DFT results

| Crystal | Space group | System | observed | Theory | Remark | Result |
|---|---|---|---|---|---|---|
| Fe2Co3 | - | (0001) surface slab, approximately 10 Å thick, {111} in cubic notation, with manganese replacing the outermost iron | - | PBEsol+DMFT | - | largest lasting moment of a d shell in the paramagnet 2.050 μB; largest instantaneous moment of a d shell 2.819 μB |
| Bi2O2Te | I4/mmm | Pb(Bi), 1-in-10 replacement | - | rev-vdW-DF2 | doubtful: it includes the strain energy of another functional's geometry | substitution energy 0.0 eV |
| Ni4Au3In3 | P2/m | - | - | BLYP | - | density of states within about 0.4 eV of the Fermi level 0.620 states/eV per atom |
| Hf4BN3 | Pm-3m | - | - | r2SCAN | - | density of states within about 0.4 eV of the Fermi level 0.261 states/eV per atom |
| In2Ga5P3Sb4 | Cm | N substituting for P (next to 4 In), 1 in 9 | - | r2SCAN+D4 | - | substitution energy 1.3 eV |
| BaGe2As2 | P42mc | Te(As), 1-in-16 replacement | - | optPBE-vdW | doubtful: it includes the strain energy of another functional's geometry | substitution energy 0.2 eV |
| Na2UO3 | C2/m | (010) surface plane, film thickness 10.2 Å | - | HSE06 | - | largest spin moment on one atom 1.625 μB |
| CeCuOS | P4/nmm | - | - | HSE06 | doubtful | theoretical band gap 1.5 eV |
| Zn10S2TeSe7 | P1 | far pair | - | SCAN+rVV10 | - | theoretical widest gap near the Fermi level 1.708 eV; theoretical gap between filled and empty levels 1.708 eV |
| B8 AlP | - | Ir(Al), 1-in-24 replacement | - | r2SCAN | - | density of states within about 0.4 eV of the Fermi level 0.122 states/eV per atom |
| La3Cu2Sn2 | Immm | - | - | BEEF-vdW | - | density of states within about 0.2 eV of the Fermi level 1.030 states/eV per atom; largest spin moment on one atom 0.000 μB |
| Ni2Ag2Cu2Al9 | P3m1 | V(Al)× (site 6 of 9), 45-site supercell, all Δμ = 0 relative to the elemental phases | - | r2SCAN | - | formation energy 1.6 eV |
| SnWMoS6 | Cm | freestanding sheet, layer count 1 | - | HSE06+D3 | - | mean distance to the nearest neighbour 2.419 Å; height between the outermost atoms 3.161 Å; lattice constant a 3.270 Å; lattice constant b 17.43 Å |
| Sc4Ru2ZnGa | R-3m | (11-20) surface plane, film thickness 9.1 Å | - | r2SCAN | - | density of states within about 0.2 eV of the Fermi level 0.681 states/eV per atom |
| ordered CsCl0.75Br0.25 | Cmmm | S(Cl) (site 2 of 2), 1-in-12 replacement | - | MACE-MPA-0 (machine-learned potential) | - | substitution energy 2.7 eV |
| NiV2Se6 | C2/m | As(Se) (site 2 of 3), 1-in-18 replacement | - | LDA | doubtful: it includes the strain energy of another functional's geometry | substitution energy 1.0 eV |
| IrNi5 | Amm2 | V(Ni)× (site 3 of 5), supercell size: 36 atoms | - | r2SCAN | - | mean outward shift of the defect site's first shell of neighbours -0.024 Å; largest shift of a host atom 0.047 Å |
| YCoSn | Pnma | (100) surface plane, film thickness 7.2 Å | - | PBEsol | - | theoretical band gap 0.0 eV |
| NaLi2Nb3Rh3In3 | Imm2 | - | - | HSE06 | - | elastic Debye temperature 376.2 K |
| PbO | P63mc | Bi(Pb) (site 2 of 2), 1-in-16 replacement | - | TM | doubtful: it includes the strain energy of another functional's geometry | substitution energy 0.8 eV |
| Pd9Ni2Te | P4/mmm | V(Pd)× (site 4 of 4), supercell size: 24 atoms | - | HSE12 | doubtful | net spin moment of the cell 10.28 μB |
| AgAsS | Pnma | (001) surface, 8.9 Å film | - | LDA | - | work function 5.0 eV |
| CeRh2Ge2 | I4/mmm | - | a = 4.15, c = 10.468 Å (ThCr2Si2 type) | PBEsol | - | lattice constant a 4.107 Å; lattice constant c 10.36 Å; density 9.332 g/cm³; mean distance to the nearest neighbour 2.589 Å; shortest distance between two atoms 2.445 Å |
| CuSiO3 | Pmma | Cl(O) (2-fold site), 1-in-18 replacement | - | rVV10 | not the ground state | net spin moment of the cell 5 μB; largest spin moment on one atom 0.591 μB |
| ordered Mg0.625Zn0.375 | P63/mcm | H(i)×, 32-site supercell, all Δμ = 0 relative to the elemental phases | - | LDA | doubtful: it includes the strain energy of another functional's geometry | formation energy 0.4 eV |
| Fe2B | I4/mcm | (100) surface plane, film thickness 10.0 Å | - | HSE06 | - | density of states within about 0.2 eV of the Fermi level 0.238 states/eV per atom; spin polarisation near the Fermi level -9.15 %; largest spin moment on one atom 2.954 μB |
| ordered Mg0.25Cd0.125Zn0.625O | R3m | Mg(Zn)× (site 2 of 5), 48-site supercell, all Δμ = 0 relative to the elemental phases | - | PBEsol | - | formation energy -2.3 eV |
| TiRu4Al3 | I4/mmm | Mn(Ru), 1-in-16 replacement | - | SevenNet-l3i5 (machine-learned potential) | - | substitution energy 0.9 eV |
| Ti2Ta | - | (10-11) surface slab, thickness ≈ 9 Å, Hf substituted for the outermost Ti | - | SOGGA | - | work function 4.5 eV |
| Ir7Rh3 | C2/m | (110) surface plane, film thickness 11.0 Å | - | HSE06 | - | theoretical band gap 0.0 eV |
| RbTlS | C2/m | - | - | HISS | - | theoretical band gap 2.3 eV |
| SrMg2Pt | Cmcm | (001) surface plane, film thickness 4.1 Å | - | HSE06 | - | theoretical band gap 0.0 eV |